DFT results

crystal	space group	case	method	remark	result
orthorhombic CuPd<sub>3</sub>O<sub>6</sub>	Cmmm	-	DFT (r2SCAN)	-	density of states within about 0.4 eV of the Fermi level 0.317 states/eV per atom
cubic Al<sub>7</sub>Au	Fm-3m	germanium-on-aluminum substitution (next to 12 Al), 1 in 56	r2SCAN+rVV10	doubtful	density of states within about 0.4 eV of the Fermi level 0.330 states/eV per atom
tetragonal Al<sub>3</sub>Pt<sub>2</sub>Ru<sub>2</sub>Ti	P4mm	manganese-on-ruthenium substitution (next to 4 Al, 1 Pt, 5 Ru and 4 Ti), 1 in 8	DFT-PBEsol	-	density of states within about 0.4 eV of the Fermi level 0.350 states/eV per atom
AgSnBi	F-43m	-	hybrid DFT (HSE06)	-	density of states within about 0.4 eV of the Fermi level 0.306 states/eV per atom
orthorhombic Cd<sub>7</sub>YSe<sub>8</sub>	Fmm2	close pair	DFT (r2SCAN)	-	density of states within about 0.4 eV of the Fermi level 0.145 states/eV per atom
tetragonal Sc<sub>2</sub>MgCSb	P4/mmm	neutral carbon interstitial, 30-atom cell	DFT (r2SCAN)	-	density of states within about 0.4 eV of the Fermi level 0.343 states/eV per atom
B2 AlY	-	-	vdW-DF-cx	-	density of states within about 0.4 eV of the Fermi level 0.429 states/eV per atom
Ta8AgAu3	P1	-	rMS-RPBEl	-	density of states within about 0.4 eV of the Fermi level 0.787 states/eV per atom
monoclinic Ga<sub>2</sub>Ni<sub>4</sub>La<sub>2</sub>Ca	C2/m	cobalt-on-nickel substitution (4-fold site), 1 in 12	hybrid DFT (HSE06)	-	density of states within about 0.4 eV of the Fermi level 0.480 states/eV per atom
L12 Ir<sub>3</sub>Ti	Pm-3m	tungsten-on-titanium substitution, 1 in 8	TM	-	density of states within about 0.4 eV of the Fermi level 0.648 states/eV per atom
monoclinic PbCu<sub>6</sub>Pt<sub>2</sub>Sr<sub>4</sub>As<sub>7</sub>	C2	close pair	r2SCAN+rVV10	-	density of states within about 0.4 eV of the Fermi level 0.369 states/eV per atom
rhombohedral VZrHfSe<sub>6</sub>	R3	-	rev-vdW-DF2	doubtful	density of states within about 0.4 eV of the Fermi level 0.467 states/eV per atom; energy of mixing from Zr2VSe6 and Hf2VSe6 in the R-3 structure 0.203 meV/atom